DFT results

PET-OMat-S (machine-learned potential) predicts that NaInSnF$_6$ in No. 149 has a lowest optical phonon frequency at Γ (imaginary shown as negative) of 53.49 cm-1.